| formula | system | method | remark | log10 of the ratio of the uptake rate on W(110) to that on Si₃N₄ at 150 °C | log10 of the ratio of the uptake rate on W(110) to that on Si₃N₄ at 250 °C | log10 of the ratio of the uptake rate on W(110) to that on Si₃N₄ at 350 °C |
|---|---|---|---|---|---|---|
| clean W(110) vs. a-Si₃N₄ bearing 4.3 NH₂/nm² and 4.3 NH/nm² | initial uptake of Mo(CO)6 after the inhibitor CF3COOH (100 Pa; a layer with a one-molecule gap in each cell wherever it stays), precursor at 10 Pa | transition-state theory on r²SCAN+rVV10 (no better than guessing on published processes) | this method missed its lab check on sticking probabilities; first steps on ideal surfaces, not a film's selectivity; one patch of a glass that a learned potential made; the slab has a lower form; this approach missed its lab check on selectivity; uptake on Si3N4 may be too high; uptake on W(110) is rough | 14.0 | 12.0 | 10.7 |